{"formula": "W2Mo3Se10", "sg": "Cm", "case": "freestanding sheet, 1 monolayer", "xc": "r²SCAN+D3(BJ)", "EA [eV]": 3.87}